r²SCAN predicts that Pb₄Sn₂TaSbO₁₃ in P2₁ has a formation energy per atom of -1.87 eV atom⁻¹.

r2SCAN+rVV10 with the gap of HSE06, with independent particles predicts that HgWSe₂ in P6̄m2 has a film k at 193 nm of 2.07, a film refractive index at 193 nm of 1.69 and a thickness needed to block 193 nm light to OD 3 of 52 nm.

r2SCAN+rVV10 predicts that CsBa₃ in Fm3̄m has a formation energy per atom of 0.14 eV atom⁻¹.

Boltzmann equation in r2SCAN predicts that KCaCrO₄F in P2₁/c (temperature: 300) has a mean ratio of phonon line width to phonon frequency at 300 K (DFT-BTE, r2SCAN) of 10.94 %.